First-principles data

Sc4As3Se (Cmmm)
functional: r2SCAN with the coupling to phonons
Sommerfeld constant from r2SCAN with any spin-orbit coupling correction included: 5.37 mJ/(mol K²)

La2PdGa3 (Pmc21), spin-orbit: if heavy
functional: r2SCAN with the coupling to phonons
Sommerfeld constant from r2SCAN with any spin-orbit coupling correction included: 15.27 mJ/(mol K²)

La2SnAs (Cmcm)
functional: Eliashberg theory (on r2SCAN's linear response, with PBEsol's spin-orbit correction)
Sommerfeld constant from r2SCAN with any spin-orbit coupling correction included: 8.28 mJ/(mol K²)
superconducting transition temperature from anisotropic Eliashberg theory in r2SCAN, including any correction for spin-orbit coupling: 1.1 K
electron-phonon mass enhancement parameter λ: 0.50
Tc (isotropic Migdal–Eliashberg): 0.7 K
r2SCAN London penetration depth λL in the clean limit, including any SOC correction: 114 nm
intrinsic coherence length ξ0 (r²SCAN, SOC-corrected where applicable): 383 nm

ZrRhSi (Pnma), spin-orbit: if heavy
functional: r2SCAN with the coupling to phonons
Sommerfeld constant from r2SCAN with any spin-orbit coupling correction included: 6.50 mJ/(mol K²)

CaTi2N3 (P-3m1), spin-orbit: if heavy
functional: r2SCAN with the coupling to phonons
Sommerfeld constant from r2SCAN with any spin-orbit coupling correction included: 7.01 mJ/(mol K²)

MgRhIn4 (I4/mcm)
functional: r2SCAN with the coupling to phonons
Sommerfeld constant from r2SCAN with any spin-orbit coupling correction included: 9.27 mJ/(mol K²)

ScNiH4 (Cmc21)
functional: r2SCAN with the coupling to phonons
Sommerfeld constant from r2SCAN with any spin-orbit coupling correction included: 3.24 mJ/(mol K²)

Li4CuGa3 (P-4m2)
functional: r2SCAN with the coupling to phonons
Sommerfeld constant from r2SCAN with any spin-orbit coupling correction included: 5.48 mJ/(mol K²)

Nb8Os (I4/mmm)
functional: Eliashberg theory (on r2SCAN's linear response, with PBEsol's spin-orbit correction)
Sommerfeld constant from r2SCAN with any spin-orbit coupling correction included: 29.89 mJ/(mol K²)
superconducting transition temperature from anisotropic Eliashberg theory in r2SCAN, including any correction for spin-orbit coupling: 3.4 K
electron-phonon mass enhancement parameter λ: 0.62
r2SCAN superconducting transition temperature from isotropic Eliashberg theory including any spin-orbit correction: 3.3 K
superconducting gap variation across the Fermi surface (r2SCAN, SOC-corrected where applicable): 39 %
r2SCAN London penetration depth λL in the clean limit, including any SOC correction: 41 nm

MgPdIn4 (I4/mcm)
functional: r2SCAN with the coupling to phonons
Sommerfeld constant from r2SCAN with any spin-orbit coupling correction included: 7.68 mJ/(mol K²)

Zr3NiC (Cmcm)
functional: r2SCAN with the coupling to phonons
Sommerfeld constant from r2SCAN with any spin-orbit coupling correction included: 8.53 mJ/(mol K²)

CaY3In4 (R-3m)
functional: r2SCAN with the coupling to phonons
Sommerfeld constant from r2SCAN with any spin-orbit coupling correction included: 14.97 mJ/(mol K²)

AcAl3 (P63/mmc)
functional: Eliashberg theory (on r2SCAN's linear response, with PBEsol's spin-orbit correction)
Sommerfeld constant from r2SCAN with any spin-orbit coupling correction included: 4.59 mJ/(mol K²)
superconducting transition temperature from anisotropic Eliashberg theory in r2SCAN, including any correction for spin-orbit coupling: 0.0 K
electron-phonon mass enhancement parameter λ: 0.31
Tc (isotropic Migdal–Eliashberg): 0.0 K
λ⟨ω²⟩ (r2SCAN, with any SOC correction): 199 meV²
ω_log (r2SCAN, with any SOC correction): 19.9 meV

CaMg4Ag2 (P42/mnm)
functional: r2SCAN with the coupling to phonons
Sommerfeld constant from r2SCAN with any spin-orbit coupling correction included: 7.98 mJ/(mol K²)

Sc6MgIr5 (Immm)
functional: Eliashberg theory (on r2SCAN's linear response, with PBEsol's spin-orbit correction)
Sommerfeld constant from r2SCAN with any spin-orbit coupling correction included: 9.88 mJ/(mol K²)
superconducting transition temperature from anisotropic Eliashberg theory in r2SCAN, including any correction for spin-orbit coupling: 0.0 K
electron-phonon mass enhancement parameter λ: 0.13
Tc (isotropic Migdal–Eliashberg): 0.0 K
λ⟨ω²⟩ (r2SCAN, with any SOC correction): 91 meV²
ω_log (r2SCAN, with any SOC correction): 20.7 meV

In4SbSe3 (I4/mmm)
functional: Eliashberg theory (on r2SCAN's linear response, with PBEsol's spin-orbit correction)
Sommerfeld constant from r2SCAN with any spin-orbit coupling correction included: 11.57 mJ/(mol K²)
superconducting transition temperature from anisotropic Eliashberg theory in r2SCAN, including any correction for spin-orbit coupling: 4.2 K
electron-phonon mass enhancement parameter λ: 0.79
Tc (isotropic Migdal–Eliashberg): 4.1 K
superconducting gap variation across the Fermi surface (r2SCAN, SOC-corrected where applicable): 34 %
r2SCAN London penetration depth λL in the clean limit, including any SOC correction: 49 nm